Calculations on TaZnAl2 (I4/mmm) with BLYP yield a Debye temperature Θ$_{D}$ from the average sound velocity of 404.9 K.
With PBEsol, we obtain for Nb$_{5}$In$_{3}$ (Cmmm, No. 65) a Debye temperature Θ$_{D}$ from the average sound velocity of 320.8 K.
Calculations on MnNi5Al (P4/mmm) with SevenNet-l3i5 (machine-learned potential) (remark: not the ground state) yield a Debye temperature Θ$_{D}$ from the average sound velocity of 410.2 K.
Calculations on Ba2AlO3Br (P4/nmm) with PBEsol yield a Debye temperature Θ$_{D}$ from the average sound velocity of 281.1 K.
With PBEsol, we obtain for ZnLuAlTe$_{4}$ (I$\bar{4}$, No. 82) a Debye temperature Θ$_{D}$ from the average sound velocity of 121.1 K.
Calculations on TiCu3Al (Cmcm) with PBEsol yield a Debye temperature Θ$_{D}$ from the average sound velocity of 421.7 K.
With r2SCAN, we obtain for Pt$_{3}$PdGe$_{4}$ (Pm, No. 6) (cell parameters taken from Pt$_{3}$NiGe$_{4}$) a Debye temperature Θ$_{D}$ from the average sound velocity of 312.2 K.
With r2SCAN, we obtain for Cu$_{2}$HgSiSSe$_{3}$ (Cm, No. 8) a Debye temperature Θ$_{D}$ from the average sound velocity of 251.0 K.
Calculations on TaCo (Pnma) with PBEsol yield a Debye temperature Θ$_{D}$ from the average sound velocity of 327.9 K.
Calculations on HfRuGe (P$\bar{6}$m2, No. 187) (cell parameters taken from NbRuGe) with PBEsol yield a Debye temperature Θ$_{D}$ from the average sound velocity of 311.6 K.
Calculations on Pd$_{2}$Ge (I4/mmm, No. 139) with PET-MAD-S 1.6 (machine-learned potential) (remark: doubtful: it relaxed to a cell whose proportions differ from the given one's by over 8%) yield a Debye temperature Θ$_{D}$ from the average sound velocity of 233.3 K.
With r2SCAN, we obtain for Sr$_{2}$SnSb$_{2}$ (Cmc2$_{1}$, No. 36) a Debye temperature Θ$_{D}$ from the average sound velocity of 172.2 K.
Calculations on TaMoIrRh (Pmmm, No. 47) (cell parameters taken from WMoIrRh) with PBEsol yield a Debye temperature Θ$_{D}$ from the average sound velocity of 413.1 K.
With PBEsol, we obtain for K$_{2}$AuCuSe$_{2}$ (C2/m, No. 12) (cell parameters taken from Rb$_{2}$AuCuSe$_{2}$) a Debye temperature Θ$_{D}$ from the average sound velocity of 124.6 K.
Calculations on SrHOBr (P63mc) with PBEsol yield a Debye temperature Θ$_{D}$ from the average sound velocity of 239.4 K.
Calculations on fcc Sn with MACE-MPA-0 (machine-learned potential) yield a Debye temperature Θ$_{D}$ from the average sound velocity of 114.6 K. In the lab, Sn (phase not stated) shows a Debye temperature of 195 K (0 K, calorimetric, low-temperature limit).